r2SCAN+rVV10 gives ClGdPo (space group P4/nmm, tetragonal) a m_e* (∥ ab) of 0.43 m₀ and an effective electron mass in the c direction of 1.2 m₀.

r2SCAN predicts that Ca2N2O11Ti6 (space group Cm, monoclinic) has an electron effective mass along the b axis of 0.98 m₀, an electron effective mass in a direction tilted 2 degrees from the a axis of 10 m₀ and an electron m* at 2° relative to the a–b plane normal of 16 m₀.

r2SCAN gives BaLa2IrO6(O2) (space group P2/m) an electron effective mass along the b axis of 7.5 m₀, an effective electron mass at 3° to the a* axis of 12 m₀ and a m_e* (3° from [001]) of 23 m₀.

r2SCAN+rVV10 predicts that β-Hg2MoO4 has an effective electron mass at 13° to the [10−1] direction of 0.62 m₀, an electron effective mass along the b axis of 3.0 m₀ and an effective electron mass at 26° to the [101] direction of 6.3 m₀.

r2SCAN+U gives the manganese indium tin oxide MnIn2SnO6 (space group R-3, rhombohedral) a m_e* (∥ ab) of 0.25 m₀ and an effective electron mass in the c direction of 0.33 m₀.

r2SCAN predicts that the sodium osmium oxide Na3OsO4 (space group P2/c, monoclinic) has a m_e* (7° from [001]) of 13 m₀, an electron effective mass along the b axis of 14 m₀ and an effective electron mass at 7° to the a* axis of 20 m₀.

r2SCAN predicts that CuRhF6 (space group R-3) has a m_e* (∥ ab) of 3.5 m₀ and an effective electron mass in the c direction of 1.4 m₀.

r2SCAN+rVV10 gives BiTiO3Cl (space group C2/m) an electron effective mass along the b axis of 1.1 m₀, an electron effective mass in a direction tilted 18 degrees from the a axis of 11 m₀ and an electron m* at 18° relative to the a–b plane normal of 41 m₀.

r2SCAN gives As2NbO8Tl (space group P-3m1, trigonal) a m_e* (∥ ab) of 0.75 m₀.

r2SCAN predicts that the cesium ruthenium silver hydride CsRuAgH6 (space group Cm, monoclinic) has an electron effective mass along the b axis of 0.16 m₀, an electron effective mass in a direction tilted 3 degrees from the a axis of 11 m₀ and an electron m* at 3° relative to the a–b plane normal of 48 m₀.

r2SCAN+U+rVV10 predicts that the strontium chromium bromide Sr2CrBr6 (space group P21/c, monoclinic) has a m_e* (6° from [001]) of 8.2 m₀, an electron effective mass along the b axis of 21 m₀ and an effective electron mass at 6° to the a* axis of 21 m₀.

r2SCAN predicts that the vanadium cobalt arsenide V4Co5As5 (space group I-4, tetragonal) has a m_e* (∥ ab) of 1.8 m₀ and an effective electron mass in the c direction of 0.74 m₀.

r2SCAN+U+rVV10 predicts that PbFe2I8 (space group C2/m) has an electron effective mass along the b axis of 3.5 m₀, a m_e* (19° from [001]) of 24 m₀ and an effective electron mass at 19° to the a* axis of 40 m₀.

r2SCAN+rVV10 predicts that H8N2Se2 (space group Amm2, orthorhombic) has a conduction-band effective mass along a of 0.11 m₀, an effective electron mass in the c direction of 1.9 m₀ and an electron effective mass along the b axis of 2.0 m₀.

r2SCAN+U predicts that AmCrO6RaSr (space group C2/c, monoclinic) has a conduction-band effective mass along a of 1.8 m₀, an electron effective mass along the b axis of 2.0 m₀ and an effective electron mass in the c direction of 4.9 m₀.

r2SCAN gives H2Mg3Mo2O10 (space group P21/c, monoclinic) an electron m* at 19° relative to the a–b plane normal of 8.0 m₀, an electron effective mass in a direction tilted 19 degrees from the a axis of 17 m₀ and an electron effective mass along the b axis of 27 m₀.

r2SCAN+rVV10 predicts that C12H12CdI2N6 (space group P-1, triclinic) has an effective electron mass along a direction 9° from [010] of 4.2 m₀, an effective electron mass at 8° to the a* axis of 7.1 m₀ and a m_e* (5° from [001]) of 44 m₀.

r2SCAN+rVV10 predicts that Ba2Ca3Sb4 (space group P21/c) has a conduction-band effective mass along a of 1.5 m₀, an effective electron mass along c* of 5.0 m₀ and an electron effective mass along the b axis of 6.6 m₀.

r2SCAN+rVV10 predicts that Br3NPuY (space group C2/m, monoclinic) has an electron effective mass along the b axis of 1.9 m₀, an electron effective mass in a direction tilted 14 degrees from the a axis of 2.1 m₀ and an electron m* at 14° relative to the a–b plane normal of 5.6 m₀.

r2SCAN+rVV10 gives CaGdCuTeSe2 (space group Cmcm) a conduction-band effective mass along a of 0.31 m₀, an electron effective mass along the b axis of 1.7 m₀ and an effective electron mass in the c direction of 3.5 m₀.

r2SCAN+U predicts that BrCeO2Sr (space group Cmc21, orthorhombic) has an effective electron mass in the c direction of 0.38 m₀, a conduction-band effective mass along a of 0.39 m₀ and an electron effective mass along the b axis of 1.7 m₀.

r2SCAN+rVV10 gives the indium aluminum selenide InAl4Se7 (space group Pmn21, orthorhombic) a conduction-band effective mass along a of 4.4 m₀, an effective electron mass in the c direction of 13 m₀ and an electron effective mass along the b axis of 13 m₀.

r2SCAN predicts that C3Eu4I3LiN6 (space group P63/mmc, hexagonal) has a m_e* (∥ ab) of 1.9 m₀ and an effective electron mass in the c direction of 1.7 m₀.

r2SCAN+rVV10 gives the bismuth aluminum bromide Bi5Al3Br12 (space group R-3c, rhombohedral) a m_e* (∥ ab) of 3.7 m₀ and an effective electron mass in the c direction of 4.3 m₀.

r2SCAN predicts that O8Pb5Te (space group P21/c, monoclinic) has an electron effective mass along the b axis of 0.58 m₀, an effective electron mass at 15° to the a* axis of 0.66 m₀ and a m_e* (15° from [001]) of 1.4 m₀.

r2SCAN+rVV10 predicts that At2Sr2Te (space group P-3m1, trigonal) has a m_e* (∥ ab) of 0.43 m₀ and an effective electron mass in the c direction of 0.81 m₀.

r2SCAN gives GdHO2 (space group P21/m, monoclinic) an electron effective mass along the b axis of 0.52 m₀, an electron effective mass in a direction tilted 11 degrees from the a axis of 0.69 m₀ and an electron m* at 11° relative to the a–b plane normal of 0.79 m₀.

r2SCAN predicts that the sodium samarium thulium sulfide Na3Sm2TmS6 (space group C2/m, monoclinic) has a conduction-band effective mass along a of 0.50 m₀, an electron effective mass along the b axis of 0.50 m₀ and an effective electron mass along c* of 0.72 m₀.

r2SCAN+rVV10 predicts that the cesium silver plutonium selenide Cs2Ag2PuSe4 (space group C2/m, monoclinic) has an electron effective mass along the b axis of 2.9 m₀ and a conduction-band effective mass along a of 8.9 m₀.

r2SCAN gives CaEuO7P2 (space group P-1, triclinic) an effective electron mass at 22° to the [01−1] direction of 0.51 m₀, a m_e* (19° from [001]) of 0.55 m₀ and an effective electron mass at 18° to the a* axis of 0.60 m₀.

r2SCAN+rVV10 predicts that AsBr6CdK (space group P312, trigonal) has a m_e* (∥ ab) of 1.6 m₀ and an effective electron mass in the c direction of 0.92 m₀.

r2SCAN+rVV10 gives the silver copper indium telluride AgCu3In4Te8 (space group P1, triclinic) a conduction-band effective mass along a of 0.062 m₀, an electron effective mass along [01−1] of 0.063 m₀ and an effective electron mass at 27° to the [1−1−1] direction of 0.070 m₀.